When CrKP2S7 in C2, No. 5 (at 300 kelvin) is calculated with r2SCAN, the wavenumber below which vibrational modes carry 50% of the heat current is 62 cm⁻¹ and the wavenumber below which vibrational modes carry 90% of the heat current is 260 cm⁻¹. When LuAlO3 in Pnma (at 600 K) is calculated with r2SCAN, the wavenumber below which vibrational modes carry 50% of the heat current is 73 cm⁻¹ and the wavenumber below which vibrational modes carry 90% of the heat current is 380 cm⁻¹.